[r2SCAN] LaAuCuPt (Cmc21): mean distance from Pt to its 5 nearest neighbours = 2.768 Å
[PBEsol] Sr₂FePtSn₆ (Amm2, no. 38): mean distance from Pt to its 5 nearest neighbours = 2.649 Å